formula	system	theory	remark	Hf Bader charge (ground state) [e]	final-state partial charge on Hf from Bader analysis, including the charge of the core hole [e]
a-HfO$_{2}$ (6.7 OH/nm²)	surface Hf atom (bonded to 6 O, and to O of the adsorbate; 3.0 Å below the adsorbate-free surface's top heavy atom) beside the adsorbed product of the step O-H* + MoO2Cl2 → O-MoO2Cl* + HCl, surface concentration Γ = 0.84 nm⁻²	r2SCAN on r2SCAN+rVV10 geometries	one small patch, and a learned potential made the glass; the product may have lower forms	2.68	2.83